DFT results

With r2SCAN+U, we obtain for orthorhombic Ba2CrF6 (space group #64) a Nv at 300 K of 5.8e+20 cm^-3 and a VB1–VB2 splitting in the spin channel of the VBM of 0.11 eV.

Calculations on orthorhombic C12H8Br2N4Ni (space group #58) with r2SCAN+rVV10 yield a Nv at 300 K of 1.2e+20 cm^-3, a VB1–VB2 splitting in the spin channel of the VBM of 0.00 eV and an energy spacing ΔE between the α- and β-spin valence-band tops of 0.46 eV.